DFT results

Compound & Space group & System & Functional & Remark & Result \\
\hline
orthorhombic NbW3 & Cmmm & - & PET-OMat-S (machine-learned potential) & - & enthalpy of formation -0.04 eV atom⁻¹ \\
orthorhombic HgMgZn2S2Se2 & Ima2 & - & DFT (PBEsol) & - & enthalpy of formation -0.71 eV atom⁻¹ \\
YInSSe2 & - & Ca substituting for Y in a sheet, 25% Ca & PW91 & doubtful: the moment doesn't fit the electron count, so bands are partly filled on this k-mesh & total spin magnetic moment of the cell 0.556 Bohr magnetons; largest local spin magnetic moment μ_spin 0.037 Bohr magnetons \\
trigonal ZrSSe & P3m1 & sheet, 1 layer & optB88-vdW & doubtful & ionisation energy 5.91 eV \\
orthorhombic GeSiO4 & C2221 & Fe substituting for Si (FeSi), 1 in 4 & DFT (PBE) & doubtful: it includes the strain energy of another functional's geometry & ΔE_sub 5.60 eV \\
orthorhombic YNi2Pt3 & Cmmm & - & DFT (PBEsol) & - & mean density of states in a window of roughly ±0.4 eV centred on EF 0.935 states/eV per atom; degree of spin polarisation around EF -2.26 %; largest local spin magnetic moment μ_spin 0.075 Bohr magnetons; mixing enthalpy with respect to P6/mmm YNi5 and P6/mmm YPt5 -75.98 meV atom⁻¹ \\
orthorhombic Ti2SnGeO8 & Immm & (001) surface plane, 9.8 Å film & r2SCAN meta-GGA & - & electron affinity (EA) 5.64 eV \\
monoclinic CoFe & P21/m & (010) surface plane, 16.0 Å film & PW91 & - & mean density of states in a window of roughly ±0.2 eV centred on EF 0.983 states/eV per atom; degree of spin polarisation around EF -70.52 %; largest local spin magnetic moment μ_spin 2.740 Bohr magnetons \\
monoclinic SnBeS2 & Cm & sheet, 1 layer & HSE06@PBE & - & calculated E_gap 2.24 eV \\
Nb2RuPt & P4/mmm & (110) surface, 8.1 Å film & rev-vdW-DF2 & - & WF 4.74 eV \\
tetragonal TaRuNiAl & P4mm & (110) surface plane, 10.7 Å film & SevenNet-0 (machine-learned potential) & - & E_surf 1.61 J m-2 \\
orthorhombic PtNiSi2 & Pmn21 & (100) surface plane, 5.2 Å film & DFT-LDA & - & mean density of states in a window of roughly ±0.2 eV centred on EF 0.446 states/eV per atom \\